DFT results

r²SCAN+rVV10 gives CsLi2Cl2F (Cmcm, no. 63) a volume of 23.6 Å3/atom.